DFT results

1. α-cristobalite SiO2(101) with a single-silanol surface concentration of 4.9 × 10¹⁴ cm⁻², reaction O-Sn(OMe)3* + NH3 → O-Sn(NH2)(OMe)2* + MeOH (co-reactant's ligand exchange; following O-H* + Sn(OMe)4 → O-Sn(OMe)3* + MeOH; the grafted Sn is bonded to one O and one OH of the surface), simulation cell of area 1.63 nm²: HSE06-D3(BJ)//r²SCAN+rVV10 E_LUMO − E_vac of the slab after reaction, with any gaseous byproduct removed -2.10 eV
2. (100)-oriented germanium (2×1 surface, 1 OH + 1 H on each dimer, all OH on one side of the dimer row), etch step (*Ge)2(*GeH)Ge(OH) + H2O(g) + H2O(g) → (*Ge)(*GeH)Ge(OH)2 + *GeH + H2O(g) (H2O breaking the Ge-Ge back bond, with a second H2O as the proton's relay), Ge site (starting bonds O 1.80, Ge 2.44, Ge 2.45, Ge 2.52 Å) whose 2.45 Å bond is broken, cell area 1.28 nm²: HSE06-D3(BJ)//r²SCAN+rVV10 (remark: its k-points omit Γ, so the gap may be too wide) vacuum-referenced energy of the slab's lowest unoccupied state after reaction and desorption of any volatile product -3.58 eV